At the PET-OMat-S (machine-learned potential) level, the (10-10) surface of MnAl5 [P-62m] (12.1 Å film) shows a γ_surf of 1.2 J/m2.

According to HISS, a (110) surface slab of Pt3Pd2 (about 8 Å thick ({100} on the underlying cubic axes), with Au for the outermost Pd) has a work function Φ of 5.6 eV.

According to rVV10, a two-dimensional structure of SnTe [Pnma] (1 layer) has a VBM depth below vacuum of 4.4 eV.

According to PBEsol, the (001) surface of Mo4AlS8 [I-4m2] (4.8 Å film) has a γ_surf of 0.6 J/m2.

At the vdW-DF3-opt1 level, a neutral La-on-Au antisite (next to 3 Au) in La2Au3Cu [Pmm2] (24-atom cell) shows a density of states within about 0.4 eV of the Fermi energy of 0.747 states/eV per atom.

At the PBEsol level, the (11-20) surface of ZrPdSn [P63/mmc] (9.3 Å film) shows a density of states within about 0.2 eV of the Fermi energy of 0.710 states/eV per atom.

At the r2SCAN level, Pd4CuIn3 [P4/mmm] shows a density of states within about 0.4 eV of the Fermi energy of 0.312 states/eV per atom.

At the HSE06 level, a neutral native Al interstitial in Ga2AlAs3 [Cc] (48-atom cell) shows a calculated largest eigenvalue gap in the neighborhood of the Fermi level of 0.904 eV and a calculated E_gap (HOMO-LUMO) of 0.000 eV.

According to r2SCAN, substitutional Br on the Se site in Pd3Se2 [R3] (1 in 14) has a cell parameter a of 6.480 Å, a c of 7.849 Å, an avg. dopant–NN distance (6 neighbors) of 2.666 Å and a per-atom volume change ΔV/V_0 of 0.722 %.

At the BEEF-vdW level, the neutral B interstitial in HfPtCuIn [F-43m] (32-atom cell) shows a density of states within about 0.4 eV of the Fermi energy of 0.371 states/eV per atom.

At the PET-OMat-S (machine-learned potential) level, SrNiCuSi [P-6m2] (remark: without LO-TO splitting) shows a highest Γ-point phonon frequency of 340 cm^-1.

At the r2SCAN level, the (10-10) surface of MgSc2Hf [R-3m] (3.7 Å film) (remark: doubtful: a label or description may not fit the structure that was computed) shows a density of states within about 0.2 eV of the Fermi energy of 1.799 states/eV per atom.

At the MACE-MPA-0+D3(BJ) (machine-learned potential) level, a neutral In vacancy (next to 1 Ga and 3 S) in In2GaSe2S [P3m1] (36-atom cell, from the pure elements) shows a defect formation energy of 3.1 eV.

According to MACE-MPA-0 (machine-learned potential), the (100) surface of Nb2Ni [I4/mcm] (12.3 Å film) has a γ_surf of 2.4 J/m2.

According to r2SCAN+D4, substitutional Cu on the Zn site in ZnBr2 [P42/nmc] (1 in 8) has a calculated largest eigenvalue gap in the neighborhood of the Fermi level of 3.082 eV and a calculated E_gap (HOMO-LUMO) of 0.000 eV.

According to HSE06, substitutional Ag on the Nb site in fergusonite YNbO4 [C2/c] (1 in 4) has a substitution energy E_sub of 14.4 eV.

According to BEEF-vdW, substitutional Bi on the Sn site in AgSn2Sb [R-3m] (1 in 14) has a density of states within about 0.4 eV of the Fermi energy of 0.455 states/eV per atom.

At the PBEsol level, substitutional Mo on the vanadium site in Sr3MgV2O9 [P-3m1] (1 in 6) shows a net spin magnetisation per cell of 0.922 μB and a maximum atom-resolved spin moment of 0.166 μB.

At the HSE06 level, Sc3AlO6 [C2/m] shows a calculated largest eigenvalue gap in the neighborhood of the Fermi level of 4.965 eV and a calculated E_gap (HOMO-LUMO) of 4.965 eV.

According to HSE06, the (100) surface of RbSrSb [P4/nmm] (8.4 Å film) has a mean NN distance of 3.346 Å, a height difference between the highest and lowest nuclei in the film of 5.779 Å and a shortest interatomic distance of 3.176 Å.

At the r2SCAN+D3(BJ)-ATM level, the (001) surface of Ti2Nb3N5 [C2/m] (14.5 Å film) shows a γ_surf of 2.2 J/m2.

At the vdW-DF3-opt2 level, CoCuInBi [Pmn21] shows a density of states within about 0.4 eV of the Fermi energy of 0.686 states/eV per atom.

According to LDA, substitutional Zn on the Ga site in H3GaNF3 [C2] (1 in 6) has a net spin magnetisation per cell of 1 μB and a maximum atom-resolved spin moment of 0.469 μB.

At the PBEsol level, substitutional Re on the Mo site (next to 8 Mo and 4 Ni) in Mo6PtNi [P4/mmm] (1 in 24) shows a substitution energy E_sub of -0.4 eV.

At the BEEF-vdW level, Sc2IrAl [P4/mmm] shows an incompressibility of 107 GPa.

According to PET-OMat-S (machine-learned potential), BaMg2AuZn [I4mm] has a cell volume per atom of 26 A^3/atom.

At the r2SCAN+SOC level, the (10-10) surface of La3CSb [P63/mmc] (6.0 Å film) shows a work function Φ of 2.9 eV.

According to HSE06, the (11-20) surface of Rb2LiCoCl6 [P-3m1] (13.7 Å film) has a calculated bandgap of 3.2 eV.

At the LDA level, Pb2ScBiO6 [R-3] (remark: doubtful: it includes the strain energy of another functional's geometry) shows a formation enthalpy of -1.9 eV/atom.

At the r2SCAN level, a neutral I vacancy in LaF2I [R-3m] (32-atom cell) shows a net spin magnetisation per cell of 1 μB and a maximum atom-resolved spin moment of 0.092 μB.

According to HSEsol, Au4Ag4GaSn [C2] has a density of states within about 0.4 eV of the Fermi energy of 0.234 states/eV per atom and a mixing energy relative to Au2Ag2Ga and Au2Ag2Sn in the C2/c structure of 6.875 meV atom⁻¹.

According to r2SCAN+SOC, ScGa [Cmcm] has a formation enthalpy of -0.7 eV/atom.